Calculated properties

## BaVNiP2 (I-4m2), (100) surface, 3.9 Å film
DFT (PBEsol) results
average distance from each atom to its closest neighbor: 2.389 Å
film thickness measured between the outermost atomic centers: 4.476 Å
smallest interatomic separation: 2.176 Å